Calculated properties

* Mg5Ag2Ga (space group Pbam): DFT-r2SCAN reflectance at 450 nm 80 %, reflectance at 550 nm 81 %, reflectance at 633 nm 80 %, reflectance at 650 nm 80 %
* Rh7Sn3B2 (space group Cmmm): DFT-r2SCAN reflectance at 450 nm 51 %, reflectance at 550 nm 56 %, reflectance at 633 nm 60 %, reflectance at 650 nm 61 %
* TaNbGaC (space group P-6m2): DFT-r2SCAN reflectance at 450 nm 48 %, reflectance at 550 nm 46 %, reflectance at 633 nm 47 %, reflectance at 650 nm 47 %
* MgCu2Al (space group Fm-3m): DFT-r2SCAN reflectance at 450 nm 78 %, reflectance at 550 nm 66 %, reflectance at 633 nm 59 %, reflectance at 650 nm 56 %
* Ca4YTe5 (space group I4/mmm): r²SCAN+rVV10 reflectance at 450 nm 25 %, reflectance at 550 nm 18 %, reflectance at 633 nm 15 %, reflectance at 650 nm 14 %
* SrPdAuIn2 (space group P4/nmm): DFT-r2SCAN reflectance at 450 nm 58 %, reflectance at 550 nm 70 %, reflectance at 633 nm 72 %, reflectance at 650 nm 72 %
* B2 IrAl (space group Pm-3m): DFT-r2SCAN reflectance at 450 nm 41 %, reflectance at 550 nm 43 %, reflectance at 633 nm 46 %, reflectance at 650 nm 47 %
* CaZnSi (space group P63/mmc): DFT-r2SCAN reflectance at 450 nm 44 %, reflectance at 550 nm 58 %, reflectance at 633 nm 58 %, reflectance at 650 nm 56 %
* La6As2Se3S (space group C2/m): r²SCAN+rVV10 reflectance at 450 nm 24 %, reflectance at 550 nm 18 %, reflectance at 633 nm 9 %, reflectance at 650 nm 8 %
* SrCu2Sb2 (space group I4/mmm): DFT-r2SCAN reflectance at 450 nm 46 %, reflectance at 550 nm 48 %, reflectance at 633 nm 48 %, reflectance at 650 nm 48 %
* Pt2Te (space group P6_3/mmc): DFT-r2SCAN reflectance at 450 nm 55 %, reflectance at 550 nm 62 %, reflectance at 633 nm 67 %, reflectance at 650 nm 67 %
* ZrIrPtZn (space group I-4m2): DFT-r2SCAN reflectance at 450 nm 54 %, reflectance at 550 nm 52 %, reflectance at 633 nm 51 %, reflectance at 650 nm 51 %